Calculated properties

DFT-r2SCAN gives an O atom (bonded to 2 In and 1 Zn; 3.84 Å from the defect) at an O vacancy holding two H (charge +2; as one H on metal and a hydroxyl; the missing O was bonded to 2 In, 1 Ga and 1 Zn; nearest metals Ga at 1.7 Å, Zn at 2.0 Å, In at 2.6 Å, In at 2.9 Å and Ga at 3.1 Å) in amorphous InGaZnO4 of low density (5.53 g/cm³) (remark: not checked against measurements; a learned potential made the glass; without the cell's charged background, about 0.2 eV higher per unit of positive charge; with the core hole its sign may differ) an initial-state O 1s binding-energy shift (relative to its element's mean in the defect-free film) of -0.03 eV and an initial-state O 1s binding-energy shift (relative to the same atom without the defect) of 0.28 eV.